First-principles data

[r²SCAN molecular dynamics] β-Si3N4(0001) with 6.0 NH2 and 6.0 NH groups per nm², F-substituted at 4.0 NH2 sites per nm², one impact of a neutral 25 eV Ar atom, incident along the normal, aimed at a point 0.1 Å from the highest Si atom, on a line that passes 0.54 Å from H 0.8 Å above the top and 0.95 Å from N at the top, slab at 0 K (remark: the total energy wasn't well conserved; one trajectory, not a mean): maximum Si recoil energy in the slab = 1.54 eV, maximum N recoil energy in the slab = 5.70 eV, maximum H recoil energy in the slab = 2.77 eV, maximum F recoil energy in the slab = 0.40 eV